DFT results

## reaction 19/12 TiSi2(s) + TiCpCl3(g) → 19/6 SiC(s) + 11/6 TiC(s) + 3/4 TiCl4(g) + 5/2 H2(g)
r2SCAN+rVV10//rev-vdW-DF2 results
remark: this method missed its lab check, putting depositions too far uphill
electronic reaction energy: -2.66 eV
reaction free energy with each gas at 1 bar (200 °C): -4.21 eV
reaction free energy with each gas at 1 bar (300 °C): -4.41 eV
reaction free energy with each gas at 1 bar (400 °C): -4.60 eV

## Rh(CH<sub>2</sub>CHCH<sub>2</sub>)<sub>2</sub>(a) + H(a) → Rh(CH<sub>2</sub>CHCH<sub>2</sub>)(a) + CH<sub>3</sub>CHCH<sub>2</sub>(a) step at the silicon-terminated (011) plane of the MnP-type phase of RhSi (indexed with b < a < c)
harmonic transition-state theory on r2SCAN+rVV10//rev-vdW-DF2 results
remark: the same calculation in rev-vdW-DF2 missed its lab check on barriers; the saddle is only one stage's, and another may be higher; DFT didn't follow the whole path
log10 of the forward rate constant in s⁻¹ (200 °C, per site at unit coverages): 2.6
log10 of the forward rate constant in s⁻¹ (300 °C, per site at unit coverages): 4.7
log10 of the forward rate constant in s⁻¹ (400 °C, per site at unit coverages): 6.2
log10 of the backward rate constant in s⁻¹ (300 °C, per site at unit coverages): 0.7

## a single Ru adatom on Mo(110), with half a layer of O in threefold hollows (2×1)
r2SCAN+rVV10 results
remark: this method missed its lab check on metal adatoms; one such structure, met by chance
adsorption energy from the free atom, once it has entered or rearranged the surface: -5.073 eV

## unsupported (001) nanosheet comprising 4 cationic layers of orthorhombic Pca21-ZrO<sub>2</sub>, polar axis along c, 2 H<sub>2</sub>O adsorbed on each surface and 1 H⁺ transferred from the positive to the negative surface per 27 Å² cell
one-shot HSE06 on r2SCAN+rVV10 orbitals and geometries results
remark: not checked against measurements; rough, as the bare film leaves this phase
energy change from the bare film (per cell, taking up H2O, negative if favorable): -4.723 eV

## the reaction AlF* → Al* + F* on Al/Rh-terminated RhAl(110)
harmonic transition-state theory on rev-vdW-DF2 results
remark: this method missed its lab check on barriers
log10 of the forward rate constant in s⁻¹ (200 °C): -4.0
log10 of the forward rate constant in s⁻¹ (300 °C): -1.1
log10 of the forward rate constant in s⁻¹ (400 °C): 0.9
log10 of the backward rate constant in s⁻¹ (300 °C, per site at unit coverages): 11.0
log10 of the reaction probability per collision from the gas (300 °C): 0.0

## amorphous phase of In-Ga-Zn-O with 10:1:1 cation stoichiometry, Zn atom (bonded to 4 O; to 5 O without the defect; 2.09 Å from the defect) at an O vacancy (charge +2; the missing O was bonded to 3 In and 1 Zn; nearest metals Zn at 2.1 Å, In at 2.2 Å, In at 2.3 Å, In at 2.3 Å and Ga at 3.4 Å)
HSE06 on r2SCAN geometries results
remark: such values missed their lab check; a learned potential made the glass
quadrupole coupling C_Q of ⁶⁷Zn: 18.1 MHz

## Si<sub>28</sub>B<sub>6</sub>P<sub>4</sub>O<sub>75</sub> model of BPSG with three B and two P for every 14 Si, one HCl molecule, most stable site in a single supercell, center 2.67 Å from the nearest unperturbed host atom, shortest guest–host distance d(H–O) = 1.48 Å
rev-vdW-DF2 on r2SCAN+rVV10 geometries results
remark: not checked against measurements; the glass is a bond-switching model; for the intact gas, which may also react with the glass
solution energy (from the free gas, negative if bound): -0.50 eV

## amorphous In-Zn oxide (In:Zn = 5:1), O atom (bonded to 4 In; 3.22 Å from the defect) at an O vacancy (charge +2; the missing O was bonded to 3 In; nearest metals In at 2.0 Å, In at 2.3 Å, In at 2.7 Å, In at 3.2 Å and In at 3.3 Å)
DFT-r2SCAN results
remark: such values missed their lab check; a learned potential made the glass
quadrupole coupling C_Q of ¹⁷O: -3.01 MHz
field-gradient asymmetry η: 0.69

## lone Cu adatom on a coherently strained 2 ML Cu overlayer on Ru(0001)
transition-state theory on RPBE with r2SCAN+rVV10's prefactor results
remark: not checked against measurements; the added element's arrangement is assumed; only a scale, as the barrier is under 3 kT
rate per path of hopping in the easiest direction (25 °C): 2.8e+11 s⁻¹
rate per path of hopping in the easiest direction (100 °C): 4.3e+11 s⁻¹
rate per path of hopping in the easiest direction (250 °C): 6.9e+11 s⁻¹
rate per path of hopping in the easiest direction (400 °C): 9e+11 s⁻¹

## ferroelectric lithium tantalate (#161), interstitial chlorine
G₀W₀@r2SCAN + r2SCAN relaxation energies results
remark: a lower state may be missing; the host's gap is unsure; the guest may have taken a host atom's site; not converged with the cell's size; not checked against measurements
transition level above valence band (+1/-1): 2.81 eV

## amine-functionalized monoclinic HfO<sub>2</sub>(001) bearing 3.8 bridging NH<sub>2</sub> and 3.8 bridging OH groups per square nanometer, full inhibitor layer of butanethiol (bound by BuSH + NH2* → C4H9S* + NH3), supercell area 1.06 nm², surface density 3.8 molecules per nm²
optB88-vdW//r2SCAN+rVV10 results
remark: r2SCAN+rVV10 missed its lab check on layers' densities and losses; the slab has a lower form
mean reaction energy per molecule: -0.48 eV
reaction energy of putting back the most weakly held molecule: -0.64 eV

## interstitial B at the coincidence interface of Si-terminated CoSi2(111) with β-Si3N4(0001), most stable site, one solute atom per 0.49 nm², matched at 4:1 surface cells, rotated by 0°, Si3N4 strained by -1.2% and -1.2%
DFT-r2SCAN results
remark: an idealized interface, with no sites tried inside the Si3N4
shortest B-N distance from the solute: 1.40 Å
shortest B-Co distance from the solute: 1.82 Å
Voronoi volume of the B solute: 10.7 Å³

## a-Al<sub>2</sub>O<sub>3</sub> on a-InGaZnO<sub>4</sub>, In atom (bonded to 5 O at 2.02 to 2.32 Å; 2.5 Å into the amorphous InGaZnO4 from the interface) in a stack
DFT-HSE06 results
remark: one small model of the interface
intrinsic-atomic-orbital (IAO) charge of In (ground state): 1.25 e

## wurtzite GaN with Y on 25% of the cation sites, stress-free, one quasi-random Ga36Y12N48 cell
DFT-PBEsol results
remark: not checked against measurements
lattice constant a: 3.342 Å
lattice constant c: 5.268 Å

## dried amorphous SiO2, with strained, exposed Si and 1.4 free OH per nm², band of the O-H stretch of OH bonded to Si (one mode per cell) at the reacting site before the step O-H* + HfCl4 → O-HfCl3* + HCl, 1.5 nm² cell
rev-vdW-DF2 results
remark: one small patch, and a learned potential made the glass
mean length of the stretching bonds: 0.970 Å

## a-InGaZnO<sub>4</sub> (low density, 5.24 g/cc), Zn atom (neighbours O at 1.80, 1.89 and 2.10 Å; nearest metal Ga at 2.63 Å; 2.49 Å from the defect) at an O vacancy (charge +2; the missing O was bonded to 2 Ga and 2 Zn; nearest metals Zn at 1.8 Å, Zn at 2.5 Å, Ga at 2.5 Å, Ga at 2.6 Å and Zn at 3.5 Å)
LAK on r2SCAN geometries results
remark: such values missed their lab check; a learned potential made the glass; includes a lasting rearrangement of the glass; the sign means little, as η is near 1
quadrupole coupling C_Q of ⁶⁷Zn: -47.9 MHz
field-gradient asymmetry η: 0.92

## Al at the Σ7 (111) twist grain boundary in fcc Cu, one solute atom per 1.16 nm²
DFT-PBEsol results
remark: the same calculation in r2SCAN missed its lab check
segregation energy from a substitutional site in bulk Cu (negative if bound) (most stable site): -0.08 eV

## Cl-terminated Si<sub>0.5</sub>Ge<sub>0.5</sub>(100)-(2×1) (one Cl per dimer atom), recoil ejection of Cl from the surface, kick 50° from the outward normal at a random open azimuth to the Cl atom, which has 1 Cl-Ge bond to the surface and is outermost, 1.22 nm² cell at 0 K
RPBE on r2SCAN geometries results
remark: not checked against measurements
frozen-atom removal energy (to take neutral Cl far away with every atom frozen): 3.27 eV

## the gas-phase dissociative electron attachment e⁻ + 1,3,5-C6H3F3 → C6H2F3⁻ (SMILES Fc1[c]c(F)cc(F)c1) + H, parent molecule: 1,3,5-trifluorobenzene
PBE0-D3(BJ)//ωB97X-D3(BJ) results
remark: not checked against measurements
thermochemical threshold energy at 0 K: 2.50 eV

## pair of neutral V and Xe atoms in vacuum, lowest-energy electronic state found
scalar-relativistic r2SCAN results
highest occupied orbital energy (0.3 Å apart): -6.01 eV
highest occupied orbital energy (0.35 Å apart): -3.29 eV
highest occupied orbital energy (0.4 Å apart): -4.85 eV
highest occupied orbital energy (0.45 Å apart): -5.77 eV
highest occupied orbital energy (0.5 Å apart): -5.02 eV
highest occupied orbital energy (0.6 Å apart): -4.30 eV

## ZrRhP (Pnma), r2SCAN structure, axes b < a < c
DFT-r2SCAN results
remark: its Fermi surface is small, so slight doping could change this greatly
ballistic conductance per area (across the (111) plane): 0.0461 ×10¹⁵ S/m²

## splitting of chemisorbed AlCl<sub>2</sub> into adsorbed AlCl and a chlorine adatom on Al-terminated Al<sub>3</sub>Ti(110)
harmonic transition-state theory on optB88-vdW//rev-vdW-DF2 results
remark: the same calculation in rev-vdW-DF2 missed its lab check on barriers
log10 of the forward rate constant in s⁻¹ (200 °C): 8.9
log10 of the forward rate constant in s⁻¹ (300 °C): 9.5
log10 of the forward rate constant in s⁻¹ (400 °C): 10.0
log10 of the backward rate constant in s⁻¹ (300 °C, per site at unit coverages): 12.2

## gas-phase transition state leading from RhH(CO)<sub>3</sub> and HI to the oxidative-addition product RhH<sub>2</sub>I(CO)<sub>3</sub>, reaction path with 2S+1 = 1
ωB97X-D3(BJ) results
I-H distance (breaking bond): 1.69 Å
I-H Mayer bond order (breaking bond): 0.75
Rh-I distance (forming bond): 3.00 Å
Rh-I Mayer bond order (forming bond): 0.36
Rh-H distance (forming bond): 1.86 Å
Rh-H Mayer bond order (forming bond): 0.22

## As substituting for Si at the coincidence interface of tetragonal MoSi2(110) with Si-terminated 3C-SiC(111), most open Si site substituted (one solute per 0.71 nm²), 4:9 commensurate cells, misorientation 0.1°, SiC strains -2% and -2.3%
DFT-r2SCAN results
remark: not checked against measurements; an idealized interface, with no sites tried inside the SiC
segregation energy from a substitutional site in bulk MoSi2 (negative if bound): -0.57 eV